Calculated properties

| Compound | Case | Method | Remark | Result |
|---|---|---|---|---|
| a 4-layer stack of GaS in AbbA CaaC AccA CaaC stacking | sites lettered from the bottom, anions in capitals | DFT (LDA) | not checked against measurements; the LDA lacks long-range dispersion | interlayer binding energy per unit area per interface 8.46 meV Å⁻² |
| 3-layer stack of α-In2Se3-type In2S3 (fourfold side up) in AcBbA BaCcB CbAaC stacking | stacking sequence read from the bottom up, capital letters denote anions | rev-vdW-DF2 | not checked against measurements; rough, as the gap is nearly or fully closed; this method probably binds layers somewhat too strongly | interlayer binding energy per unit area per interface 17.22 meV Å⁻² |
| an antiparallel bilayer of CdI2-type ZnCl2 on GaS sliding from AbbA BaC to AbbA CbA stacking | sites lettered from the bottom, anions in capitals, strained to a common lattice | rev-vdW-DF2 | not checked against measurements; this method probably binds layers somewhat too strongly | interlayer binding energy (in AbbA CbA stacking) 14.17 meV/Å²; interlayer sliding barrier from the AbbA CbA stacking 11.28 meV per unit cell; sliding barrier per area (out of AbbA CbA stacking) 1.015 meV/Å²; sliding barrier relative to AbbA BaC stacking 10.62 meV per unit cell |
| 5-layer MoS2 multilayer stacked AbA BcB CaC AcA BaB from the bottom up | stacking sequence read from the bottom up, capital letters denote anions | rev-vdW-DF2 | not checked against measurements; this method probably binds layers somewhat too strongly | interlayer binding energy per unit area per interface 22.69 meV Å⁻² |
| single WS2 layer in the AcA position atop an AbA CaC-stacked MoS2 homobilayer | site order bottom to top, uppercase = anion, coherently strained layers | rev-vdW-DF2 | not checked against measurements; this method probably binds layers somewhat too strongly | interlayer binding energy per unit area per interface 22.71 meV Å⁻² |
| 6-layer WSe2 stacked AbA BcB AbA CaC AbA BcB from bottom to top | stacking sequence read from the bottom up, capital letters denote anions | optB86b-vdW | not checked against measurements; sensitive to the choice of valence shells | interlayer binding energy per unit area per interface 24.85 meV Å⁻² |
| a bilayer of PtSSe (S-Pt-Se from the bottom) on ZrS2 sliding from AbC AbC to AbC BcA stacking | sites lettered from the bottom, anions in capitals, strained to a common lattice | optB86b-vdW | not checked against measurements; sensitive to the choice of valence shells | binding energy between the layers in AbC AbC stacking 23.77 meV Å⁻²; sliding barrier starting from the AbC AbC stacking configuration 39.84 meV per unit cell; areal sliding energy barrier out of AbC AbC stacking 3.473 meV Å⁻²; interlayer slip barrier from AbC BcA stacking 5.47 meV per unit cell; peak interlayer shear stress out of AbC AbC stacking 699 MPa |
| 3-layer stack of BN in Ab Ca Ab stacking | stacking sequence read from the bottom up, capital letters denote anions | rev-vdW-DF2 | not checked against measurements; this method probably binds layers somewhat too strongly | interlayer binding energy per unit area per interface 20.84 meV Å⁻² |
| single-layer SnSe2 stacked on polar single-layer CuInP2Se6 | √3×√3 on 1×1, 30° twist, polar layer lattice-matched by strain, its polarization P directed away from SnSe2, contact at its Cu-free surface | rev-vdW-DF2 | not checked against measurements; sensitive to the choice of valence shells | interlayer binding energy 17.66 meV Å⁻²; perpendicular distance between facing atomic planes of neighbouring layers 3.010 Å |
| parallel bilayer of CdI2-type PbCl2 sliding from AbC AbC to AbC BcA stacking | stacking sequence read from the bottom up, capital letters denote anions | rev-vdW-DF2 | not checked against measurements; this method probably binds layers somewhat too strongly | interlayer binding energy (in AbC BcA stacking) 11.04 meV/Å²; interlayer slip barrier from AbC BcA stacking 32.78 meV per unit cell; sliding barrier per area (out of AbC BcA stacking) 2.040 meV/Å²; sliding barrier starting from the AbC AbC stacking configuration 18.39 meV per unit cell |
| MoSSe homobilayer with atomic sequence S-Mo-Se-Se-Mo-S from the bottom, on the sliding pathway from AbA BcB to AbA CaC | with -2% biaxial strain applied, stacking notation starts at the bottom, capitals mark anions | optB86b-vdW | not checked against measurements; sensitive to the choice of valence shells | interlayer binding energy 24.96 meV Å⁻²; E_barrier for interlayer sliding 13.17 meV per unit cell; energy barrier per unit area for interlayer sliding 1.523 meV Å⁻²; maximum interlayer shear stress 422 MPa |
| stack of α-In2Se3 (fourfold side down), α-In2Se3 (fourfold side down) and α-In2Se3 (fourfold side up) (bottom to top) in AbBcA BaAcB AcBbA stacking | stacking sequence read from the bottom up, capital letters denote anions | optB86b-vdW | not checked against measurements; rough, as the gap is nearly or fully closed; sensitive to the choice of valence shells | interlayer binding energy per unit area per interface 20.36 meV Å⁻² |